Calculations on Cd$_{14}$GeTe$_{16}$ in P$\bar{4}$2m with r2SCAN+rVV10 yield a magnetic moment of 0.0 μ_B/atom.

With DFT (r2SCAN), we obtain for NaSiB in P6$_{3}$/mmc a magnetic moment of 0.0 μ_B/atom.

Calculations on Li$_{3}$ScHfO$_{5}$ in Cm with DFT (r2SCAN) yield a magnetic moment of 0.0 μ_B/atom.

Calculations on Ga$_{5}$As$_{4}$ in I$\bar{4}$m2 with r2SCAN+rVV10 yield a magnetic moment of 0.0 μ_B/atom.

With DFT (r2SCAN), we obtain for NdTbGaAlO6 in P-1 (remark: 4f moments left out) a magnetic moment of 0.0 μ_B/atom.

With hybrid DFT (HSE06), we obtain for Gd$_{7}$Cu$_{16}$TaO$_{32}$ in C2 (remark: the magnetic order is undecided) a magnetic moment of 1.1 μ_B/atom.

Calculations on BiVO$_{3}$ in R3c with DFT (r2SCAN) yield a magnetic moment of 0.4 μ_B/atom.

With r2SCAN+U, we obtain for Ba$_{4}$Cu$_{3}$O$_{6}$Se in Im$\bar{3}$m a magnetic moment of 0.0 μ_B/atom.